Compound  System  Functional  Remark  0 K thermochemical limit for the reaction [eV]
gas-phase dissociative attachment (e + NbO(OH)$_{2}$ → OH⁻ + NbO(OH))  -  r2SCAN-D4//ωB97X-D3(BJ)  not checked against measurements  3.65
the gas-phase dissociative ionization e⁻ + CrO2HEt → CrO2Et + H⁺ + 2 e⁻  -  B2GP-PLYP-D3(BJ)//ωB97X-D3(BJ)  not checked against measurements; the double hybrid and the other functionals disagree; spin-contaminated  17.04
the gas-phase dissociative ionization e⁻ + GeMe2I2 → GeMeI2 + CH3⁺ + 2 e⁻  -  CCSD(T)//ωB97X-D3(BJ)  not checked against measurements  13.04
the gas-phase ion-pair formation e⁻ + ZrCl3(OiPr) → ZrCl3⁻ + OiPr⁺ (rearranged) + e⁻  -  PBE0-D3(BJ)//ωB97X-D3(BJ)  not checked against measurements; a ground state's spin is unsure  9.32
SiF$_{2}$(OAc)⁺ + F + 2e⁻ channel in electron ionization of gaseous SiF$_{3}$(OAc)  -  ωB97M-V//ωB97X-D3(BJ)  not checked against measurements  13.32
the gas-phase dissociative ionization e⁻ + WHF → WH + F⁺ + 2 e⁻  -  CCSD(T)//ωB97X-D3(BJ)  not checked against measurements  22.92
gas-phase dissociative electron attachment e⁻ + AlMe2(acac) → AlMe2⁻ + acac  acac: acetylacetonato  B2GP-PLYP-D3(BJ)//ωB97X-D3(BJ)  not checked against measurements  5.21
gas-phase dissociative ionization e⁻ + SiH2(OMe) → SiH2 + OCH3⁺ (rearranged) + 2 e⁻  -  PBE0-D3(BJ)//ωB97X-D3(BJ)  not checked against measurements  11.08
the gas-phase ion-pair formation e⁻ + HfH2F → HfHF⁺ + H⁻ + e⁻  -  CCSD(T)//ωB97X-D3(BJ)  not checked against measurements; a structure keeps a stray imaginary mode  9.65
the gas-phase dissociative electron attachment e⁻ + TiCl3(NHtBu) → TiCl2(NHtBu) + Cl⁻  -  ωB97M-V//ωB97X-D3(BJ)  not checked against measurements  0.33
SF$_{2}$⁺ + Cl + 2e⁻ channel in electron ionization of gaseous SF$_{2}$Cl  -  PBE0-D3(BJ)//ωB97X-D3(BJ)  not checked against measurements  11.23
dissociative electron attachment to gas-phase MnH(CO)2 yielding Mn(CO)2⁻ + H  -  B2GP-PLYP-D3(BJ)//ωB97X-D3(BJ)  not checked against measurements; a ground state's spin is unsure; spin-contaminated  1.76